Calculated properties

When Al2InBSb4 [Amm2] is calculated with PET-MAD-S 1.6 (machine-learned potential), the formation enthalpy is 0.1 eV/atom.
We ran r2SCAN+D4 on Al2RbCsS4 [C2] and found that its formation enthalpy is -1.6 eV/atom.
When GaAlRbCsS4 [C2] is calculated with PET-OMAD-S (machine-learned potential), the formation enthalpy is -1.2 eV/atom.
We ran DFT (LDA) on Bi4TeSe5 [Cm] (remark: doubtful: it includes the strain energy of another functional's geometry) and found that its formation enthalpy is -0.3 eV/atom.
We ran DFT-PBEsol on VTiTaN3 [P-6] and found that its formation enthalpy is -1.3 eV/atom.
When CuAlGaO4 [Imma] is calculated with r2SCAN+D3(BJ)-ATM, the formation enthalpy is -2.1 eV/atom.
We ran DFT-PBEsol on WMo5N3 [P3m1] and found that its formation enthalpy is -0.4 eV/atom.
When TiPtSTe3 [Pm] is calculated with HSE06+D3(BJ), the formation enthalpy is -0.7 eV/atom.
We ran MACE-MPA-0 (machine-learned potential) on V4NbTi [F-43m] and found that its formation enthalpy is 0.0 eV/atom.
We ran DFT-PBEsol on Mo3Ta2W [Cmm2] and found that its formation enthalpy is 0.0 eV/atom.
When Al2In2PSb3 [Pmm2] is calculated with TM, the formation enthalpy is -0.1 eV/atom.
We ran SevenNet-0 (machine-learned potential) on InGaZnO4 (IGZO) [R3m] and found that its formation enthalpy is -1.7 eV/atom.
We ran r2SCAN+D3(BJ)-ATM on spinel copper(II) gallate [Fd-3m] (remark: doubtful: the cell's symmetry or starting geometry may have kept it from a lower structure) and found that its formation enthalpy is -1.6 eV/atom. When it is measured, the formation enthalpy is -1228 kJ/mol (298 K).
We ran DFT-r2SCAN on MgCs2GeCl6 [Fm-3m] and found that its formation enthalpy is -1.9 eV/atom.
We ran DFT-r2SCAN on SnZnRhRu [F-43m] and found that its formation enthalpy is -0.3 eV/atom.
We ran DFT (LDA) on Ag2InAu [P4/mmm] (remark: doubtful: it includes the strain energy of another functional's geometry) and found that its formation enthalpy is 0.0 eV/atom.